DFT results

## LiSrCdInSe4 in I-4
r2SCAN results
density: 4.90 g/cm³
energy above competing phases: 67 meV/atom
cohesive energy: 3.36 eV/atom

## brannerite-type ZnV2O6
r2SCAN results
shear modulus: 37 GPa
Young's modulus: 93 GPa

## AcAu in Cmcm
r2SCAN results
formation energy: -0.9 eV/atom

## Fe5As4 in I4/m
OFR2 results
calculated band gap: 0.0 eV